DFT (r2SCAN) predicts that the point defect V_Ba^0 in AgBaInP2 (#12) (30-atom cell) has a mean outward shift of the defect site's first shell of neighbours of 0.023 Å and a largest shift of a host atom of 0.309 Å.

DFT (r2SCAN) predicts that the point defect Zn_Pt^0 in HfNiPtZn (#216) (32-atom cell) has a mean outward shift of the defect site's first shell of neighbours of -0.021 Å and a largest shift of a host atom of 0.067 Å.

DFT (r2SCAN) predicts that the point defect Sr_Ca^0 in Br3CaSbSr2 (#123) (28-atom cell) has a mean outward shift of the defect site's first shell of neighbours of 0.064 Å and a largest shift of a host atom of 0.072 Å.

DFT (r2SCAN) predicts that a neutral Ta-on-Al antisite (site 1 of 2) in TaIr5Al4 (P4/mmm) (40-atom cell) has a mean outward shift of the defect site's first shell of neighbours of 0.044 Å and a largest shift of a host atom of 0.089 Å.

DFT (r2SCAN) gives a neutral Ge vacancy (site 3 of 7) in Ge7Si7C2 (Cm) (32-atom cell) (remark: doubtful: a label or description may not fit the structure that was computed) a mean outward shift of the defect site's first shell of neighbours of -0.572 Å.

r2SCAN+D3(BJ) gives the point defect V_Se^0 (site 1 of 2) in ordered PtSSe0.5Te0.5 (#156) (36-atom cell) a mean outward shift of the defect site's first shell of neighbours of -0.014 Å and a largest shift of a host atom of 0.075 Å.

DFT (r2SCAN) predicts that a neutral Cd vacancy (next to 2 Se and 2 Te) in Cd3Zn2Se4Te (Imm2) (30-atom cell) has a mean outward shift of the defect site's first shell of neighbours of -0.363 Å and a largest shift of a host atom of 0.919 Å.

DFT (r2SCAN) gives the point defect Al_As^0 (site 1 of 4) in Al5As8BGa2 (#42) (32-atom cell) a mean outward shift of the defect site's first shell of neighbours of 0.059 Å and a largest shift of a host atom of 0.095 Å.

DFT (r2SCAN) predicts that the point defect Bi_Au^0 (site 2 of 2) in Au4BiIn10 (#2) (30-atom cell) has a mean outward shift of the defect site's first shell of neighbours of 0.234 Å and a largest shift of a host atom of 0.296 Å.

DFT (r2SCAN) gives the point defect V_S^0 (site 2 of 4) in S4SeTeZn6 (#8) (36-atom cell) a mean outward shift of the defect site's first shell of neighbours of -0.082 Å and a largest shift of a host atom of 0.686 Å.

DFT (r2SCAN) gives the point defect V_Bi^0 in BiMg2O4 (#141) (28-atom cell) a mean outward shift of the defect site's first shell of neighbours of 0.228 Å and a largest shift of a host atom of 0.229 Å.

DFT (r2SCAN) predicts that the point defect V_Tl^0 (site 1 of 2) in Mg2Tl (#157) (54-atom cell) has a mean outward shift of the defect site's first shell of neighbours of -0.209 Å and a largest shift of a host atom of 0.396 Å.

DFT (r2SCAN) gives the point defect V_Ge^0 in GeLaNNi2 (#15) (30-atom cell) a mean outward shift of the defect site's first shell of neighbours of 0.166 Å and a largest shift of a host atom of 0.181 Å.

hybrid DFT (HSE06) gives the point defect V_Cl^0 in CdCl6InRb (#149) (27-atom cell) a mean outward shift of the defect site's first shell of neighbours of 0.221 Å and a largest shift of a host atom of 0.463 Å.

DFT (r2SCAN) predicts that a neutral Si vacancy in Na2MnSiSe4 (P-4) (32-atom cell) has a mean outward shift of the defect site's first shell of neighbours of 0.148 Å and a largest shift of a host atom of 1.276 Å.

DFT (r2SCAN) gives the point defect V_Ti^0 in NPdTi2 (#194) (32-atom cell) a mean outward shift of the defect site's first shell of neighbours of 0.065 Å and a largest shift of a host atom of 0.123 Å.

DFT (r2SCAN) gives the point defect V_S^0 (next to 1 Sc and 5 Y) in S5ScY4 (#139) (50-atom cell) a mean outward shift of the defect site's first shell of neighbours of 0.001 Å and a largest shift of a host atom of 0.067 Å.

DFT (r2SCAN) predicts that the point defect V_Ti^0 (next to 3 C, 2 N and 1 O) in C4N3OTi8 (#166) (32-atom cell) has a mean outward shift of the defect site's first shell of neighbours of 0.080 Å and a largest shift of a host atom of 0.100 Å.

DFT (r2SCAN) predicts that the point defect V_Na^0 (site 1 of 2) in CrNa2ScSe4 (#10) (32-atom cell) has a mean outward shift of the defect site's first shell of neighbours of 0.018 Å and a largest shift of a host atom of 0.084 Å.

DFT (r2SCAN) gives a neutral Ru-on-P antisite in Sc6RuP2 (P31m) (27-atom cell) a mean outward shift of the defect site's first shell of neighbours of -0.057 Å and a largest shift of a host atom of 0.170 Å.

DFT (r2SCAN) predicts that a neutral In vacancy (next to 4 Sb) in In3Al3PSb5 (P3m1) (36-atom cell) has a mean outward shift of the defect site's first shell of neighbours of -0.439 Å and a largest shift of a host atom of 0.513 Å.

DFT (r2SCAN) gives the point defect V_P^0 (next to 1 Ga and 3 In) in ordered In0.5Ga0.25Al0.25P (#7) (32-atom cell) a mean outward shift of the defect site's first shell of neighbours of -0.259 Å and a largest shift of a host atom of 0.431 Å.

DFT (r2SCAN) gives the point defect V_Se^0 in HgIn4SeTe2 (#10) (32-atom cell) a mean outward shift of the defect site's first shell of neighbours of -0.007 Å and a largest shift of a host atom of 0.146 Å.

DFT (r2SCAN) predicts that the point defect As_Bi^0 in AsBiSr (#63) (30-atom cell) has a mean outward shift of the defect site's first shell of neighbours of -0.109 Å.